r²SCAN+rVV10 run on initially bare bixbyite Y2O3(111), after adsorbing 6.2 HF per nm², 1.94 nm² cell (remark: a rebuilt layer, which a real surface needn't reach; from a provisional projection) finished: ⟨ICOHP⟩ of intact O–Y back bonds before modification (lifted surface O bearing 2 added H) = -4.77 eV, ICOHP on the modified surface averaged over the intact backbonds to Y neighbors of a raised surface O bearing 2 added H = -2.27 eV